{"formula": "Mg2Cd3STe4", "sg": "Imm2", "xc": "r2SCAN", "computed band gap [eV]": 1.4}
{"formula": "IrTa(0 0 1)", "sg": "Pmma, no. 51", "case": "thickness t = 14.4 Å", "xc": "HSE12s", "density of states N(E) averaged over approximately EF ± 0.4 eV [states/eV per atom]": 0.647}
{"formula": "Bi4Y3La5As2Te2", "sg": "Cm, no. 8", "xc": "PBEsol", "density of states N(E) averaged over approximately EF ± 0.4 eV [states/eV per atom]": 0.351, "excess enthalpy over a mechanical mixture of P2/m La4Bi2AsTe and P2/m Y4Bi2AsTe [meV/atom]": 19.37}
{"formula": "Al3Ga5N7P", "sg": "P3m1, no. 156", "xc": "r2SCAN", "cell parameter a [Å]": 3.227, "lattice parameter c [Å]": 21.35}
{"formula": "Bi2GaZr6", "sg": "P-62m, no. 189", "xc": "LAK", "remark": "doubtful: it includes the strain energy of another functional's geometry", "heat of formation [eV per atom]": -0.4}
{"formula": "GaIn6", "sg": "C2/m, no. 12", "case": "Cd at the In position (next to 2 Ga and 10 In), substitution level 1/24", "xc": "PBEsol", "density of states N(E) averaged over approximately EF ± 0.4 eV [states/eV per atom]": 0.406}
{"formula": "Cu2Ti(1 0 0)", "sg": "Cmcm, no. 63", "case": "thickness t = 7.9 Å", "xc": "HSE06", "remark": "doubtful: it includes the strain energy of another functional's geometry", "γ_surf [J m⁻²]": 2.2}
{"formula": "AlAu", "sg": "Pnma, no. 62", "case": "Tl at the Al position, dopant: Tl, 25%", "xc": "r2SCAN", "density of states N(E) averaged over approximately EF ± 0.4 eV [states/eV per atom]": 0.250}
{"formula": "WTaN", "sg": "P3m1, no. 156", "case": "neutral Ta vacancy, 27-atom supercell", "xc": "r2SCAN", "density of states N(E) averaged over approximately EF ± 0.4 eV [states/eV per atom]": 0.434}
{"formula": "Y3Sc2Al2N7", "sg": "C2/m", "case": "S substituting for N (next to 3 Al and 3 Y), 1 in 21", "xc": "HSE06", "remark": "doubtful: it includes the strain energy of another functional's geometry", "substitution energy E_sub [eV]": 0.2}
{"formula": "CaY2In9", "sg": "P4/mmm", "case": "Mg substituting for In (site 1 of 4), 1 in 18", "xc": "r2SCAN+SOC", "density of states N(E) averaged over approximately EF ± 0.4 eV [states/eV per atom]": 0.401}
{"formula": "MnNbLaGe2", "sg": "I-4m2, no. 119", "xc": "r2SCAN", "computed band gap [eV]": 0.0}
{"formula": "SnAlBaH", "case": "(11-20)-cut slab, ca. 11 Å thick, in the ordered crystal's own setting, outermost H sites occupied by I", "xc": "WC", "ionization potential (IP) [eV]": 4.1}
{"formula": "BiGaSe3", "sg": "P21/m", "xc": "PBEsol", "heat of formation [eV per atom]": -0.4}
{"formula": "CoSc2Mg", "sg": "P4/mmm, no. 123", "case": "Hf at the Sc position, substitution level 1/16", "xc": "r2SCAN+rVV10", "remark": "doubtful: the average over energy may be far from the value at the Fermi level itself, and can even change the other way", "density of states N(E) averaged over approximately EF ± 0.4 eV [states/eV per atom]": 0.460, "spin polarization around the Fermi energy [%]": 32.52}
{"formula": "Ru2TiSi", "case": "(110)-cut slab, film thickness ~15 Å", "xc": "vdW-DF3-opt2", "density of states N(E) averaged over approximately EF ± 0.2 eV [states/eV per atom]": 0.304}